Calculations on Cl2 adsorbed on TiN(111), with a full layer of NH in the places of the next N (coverage 1.08 per nm², reacted: split into 2 × Cl (on Ti), 1 Cl-Cl bond opened) with vdW-DF2 (remark: an idealized termination) yield a shortest bond from adsorbate Cl to surface Ti of 2.42 Å.

Calculations on a substitutional Y atom in Au with RPBE (remark: the same calculation in PBEsol missed its lab check) yield a relaxation volume of 8.9 Å³, a slope of the formation energy with tensile biaxial strain in the (111) plane of -39 meV/% and a slope of the formation energy with tensile strain under uniaxial stress along [100] of -5 meV/%.

Calculations on a gain peak (mostly the N-H stretch of weakly hydrogen-bonded NH bonded to two Si) in the infrared difference spectrum (after less before, reacting groups only, field normal to the surface, 20 cm-1 line width) of the step N-H* + SiMe3(NMe2) → N-SiMe3* + HNMe2 on SiO₂(101) (α-cristobalite, 4.9 NH₂/nm²) (simulation cell of 1.6 nm²) with r2SCAN+rVV10 (remark: not checked against measurements; one of several forms of this termination; the product may have lower forms) yield an infrared intensity gained (per cell, as that of one line of the same height) of 3.5 km/mol.

With DD-PBE0 on HSE06 geometries, we obtain for the complex formed by a Mg atom occupying a Ga lattice site and the N vacancy in GaN (charge +1, spin 1/2, about Cs symmetry, nucleus: Ga with 4 N at 1.93 to 2.00 Å, 6.25 Å from the atom with the most spin) (remark: this charge is never the stable one; rough, as it's sensitive to the k-mesh; the isotropic part lacks core polarization) an isotropic ⁶⁹Ga hyperfine coupling a of 26.0 MHz and an axial ⁶⁹Ga hyperfine coupling b (A∥ = a + 2b) of 1.40 MHz.

With ωB97M-V/SMD//B3LYP-D4 with no outer waters, we obtain for the aqueous conversion of [B(C2H3O2)(OH)2] (trigonal planar, singlet, ligand bound by 1 carboxyl O) to [B(C2H3O2)(OH)2(H2O)] (tetrahedral, singlet, ligand bound by 1 carboxyl O) (balanced by liquid water; ligand, in any protonation state: acetate) (remark: not checked against measurements) a standard Gibbs energy change at 25 °C of 27.8 kJ/mol.

With PBEsol on r2SCAN+rVV10 geometries, we obtain for a free-standing (111) film of 5 cation layers cut from rhombohedral (R3) HfO2 (indexed on a 5.1 × 5.1 × 5.1 Å cell, with 2 H2O taken up on each face per 44 Å² cell, faces named by its polarization as cut) (remark: the same calculation in r2SCAN+rVV10 missed its lab check; the film left that phase as it relaxed, and what it became depends on the search; rough, as the bare film leaves this phase) an energy change from the bare film (per H2O taken up, negative if favorable) of -1.338 eV.

Calculations on LaPtSi2 in Cmcm (r2SCAN structure, axes c < a < b) with PBEsol yield a product ρλ of resistivity and mean free path (constant mean free path, along a) of 13.7 ×10⁻¹⁶ Ω m², a product ρλ of resistivity and mean free path (constant mean free path, along b) of 29.5 ×10⁻¹⁶ Ω m², a product ρλ of resistivity and mean free path (constant mean free path, along c) of 14.0 ×10⁻¹⁶ Ω m² and a product ρλ of resistivity and mean free path (constant mean free path, from the conductivity's mean over directions) of 16.8 ×10⁻¹⁶ Ω m².

Calculations on an O atom (neighbours Ga at 1.87 Å (which has 3 O), Zn at 2.01 Å (4 O), In at 2.22 Å (5 O), Ga at 2.23 Å (5 O); 2.87 Å from the defect) at an O vacancy (charge +1; the missing O was bonded to 2 Ga and 1 Zn; nearest metals Ga at 1.7 Å, Zn at 2.0 Å, Ga at 2.3 Å, Zn at 3.0 Å and In at 3.1 Å) in In-Ga-Zn oxide (amorphous, 2:1:2 metal atomic ratio) with HSE06 on r2SCAN geometries (remark: not checked against measurements; a learned potential made the glass; it may ionize in a larger cell; this form is never the stable one in HSE06) yield an isotropic ¹⁷O hyperfine coupling of -80.2 MHz, a principal ¹⁷O hyperfine value (smallest in size) of -70.7 MHz, a principal ¹⁷O hyperfine value (middle in size) of -71.4 MHz and a principal ¹⁷O hyperfine value (largest in size) of -98.5 MHz.

With scalar-relativistic LDA, we obtain for an isolated neutral B–Ar atom pair (lowest-energy state found, zero impact parameter, as a function of c.m. collision energy) (remark: not checked against measurements) a distance of closest approach (at 1000 eV) of 0.2946 Å and a distance of closest approach (at 3000 eV) of 0.1668 Å.

With LAK on r2SCAN geometries, we obtain for an O atom (bonded to 2 In and 1 Ga; to 1 In and 2 Ga without the defect; 3.68 Å from the defect) at an O vacancy (charge +2; the missing O was bonded to 1 In and 2 Ga; nearest metals Ga at 2.3 Å, Ga at 2.4 Å, In at 2.4 Å, Ga at 3.1 Å and Ga at 3.1 Å) in amorphous oxide of In and Ga in the atomic ratio 2:1 (remark: such values missed their lab check; a learned potential made the glass; the structure isn't a minimum in HSE06; includes a lasting rearrangement of the glass) a quadrupole coupling C_Q of ¹⁷O of 5.47 MHz.

With r2SCAN+rVV10//rev-vdW-DF2, we obtain for SiH₂Cl₂* → SiHCl₂* + H* on W(110) (remark: the same calculation in rev-vdW-DF2 missed its lab check; it probably has a faster way to split) an activation barrier from the adsorbed reactant of 0.05 eV and an energy of the transition state relative to the gas-phase reactant of -3.12 eV.

Calculations on an In atom (neighbours O at 2.09, 2.09, 2.12, 2.13 and 2.23 Å; nearest metal Ga at 2.98 Å; 2.83 Å from the defect) at interstitial H (charge 0; as H on metal; nearest metals Zn at 1.7 Å, In at 2.6 Å, In at 2.8 Å, In at 3.0 Å and Ga at 3.2 Å) in amorphous InGaZnO4 of low density (4.75 g/cm³) with LAK on r2SCAN geometries (remark: a learned potential made the glass; the structure isn't a minimum in HSE06; the isotropic part lacks core polarization; this form is never the stable one in HSE06) yield an isotropic ¹¹⁵In hyperfine coupling of -38.9 MHz, a principal ¹¹⁵In hyperfine value (smallest in size) of -36.9 MHz, a principal ¹¹⁵In hyperfine value (middle in size) of -38.7 MHz and a principal ¹¹⁵In hyperfine value (largest in size) of -41.1 MHz.